## orthorhombic-phase Hf0.5Zr0.5O2 with TiN(111) top and bottom electrodes and 5.6 O atoms added per nm², Ti atom (bonded to 1 H at 2.04 Å, 3 N at 2.07 to 2.10 Å and 2 O at 2.16 to 2.38 Å; bonded to the added H; in the electrode's outer plane that the polarization points away from) at H on O's site (1.2 Å outside the electrode's outer plane that the polarization points away from) in a stack
PBEsol ΔSCF on r2SCAN geometries results
remark: atoms' shifts narrowly missed their lab check; one small model of the interface; the oxide has a head-to-head domain wall
defect-induced shift in the Ti 2p binding energy of the same atom: -0.30 eV
initial-state contribution to the Ti 2p core-level shift relative to the same atom without the defect: -0.33 eV
final-state (screening) contribution to the Ti 2p binding energy shift relative to the same atom in the defect-free structure: 0.03 eV